Simulation summary

- reaction Rh(EtCp)(chd)* → Rh(cyclo[CH2CHCHCHCHCH])(EtCp)* + H* on Rh(111) precovered with 7.6 CO per nm², 1.57 nm² cell, chd: 1,3-cyclohexadiene: harmonic transition-state theory on RPBE//rev-vdW-DF2 (remark: any barrier to entering the layer is left out; may be too fast, as any rise to the separated fragments isn't counted) log10 γ (reaction probability per gas-phase collision with the surface, no blocking by the layer, 300 °C) -14.2
- reaction Ru(EtCp)2* → Ru(EtCp)* + (EtCp)* on Ru(10-15) precovered with 5.9 NH per nm², surface cell area 1.69 nm²: harmonic transition-state theory on optB88-vdW//rev-vdW-DF2 (remark: the same calculation in rev-vdW-DF2 missed its lab check on clean surfaces' barriers; the barrier may be too high, as the path starts above the reactants' lowest state; the layer rearranges into a higher form than its reference, and a lower one may exist; the search may have missed a lower arrangement of the layer; may be too fast, as any rise to the separated fragments isn't counted) log10 γ (reaction probability per gas-phase collision with the surface, no blocking by the layer, 300 °C) 0.0